Calculated properties

formula, functional, remark, length of the breaking Ir-C bond in the transition state [Å], "abs(ν_imag) at the TS, rigid slab [cm-1]", Bader charge on the adsorbate in the transition state (net) [e], zero-point energy contribution to the forward activation barrier [eV]
Ir(CH2CCH2)(CO)3(a) → Ir(CO)3(a) + CH2CCH2(a) on the iridium (111) surface, rev-vdW-DF2, "a lower path, on which other bonds change too, may exist", 3.55, 119, -0.30, -0.05